First-principles data

Compound	System	Method	Remark	Nuclear quadrupole coupling constant C_Q of ⁷¹Ga [MHz]	Asymmetry parameter of the nuclear quadrupole interaction
amorphous InGaZnO4 of low density (5.24 g/cm³)	Ga atom (bonded to 4 O; 2.70 Å from the defect) at an O vacancy holding one H (charge -1; as H on metal; the missing O was bonded to 2 In and 1 Ga; nearest metals In at 1.6 Å, In at 2.0 Å, In at 2.9 Å, In at 3.5 Å and Ga at 3.5 Å)	DFT (r2SCAN)	such values missed their lab check; a learned potential made the glass; metals trap two of the electrons, and in HSE06 such forms are almost never as stable as charge +1	8.9	0.22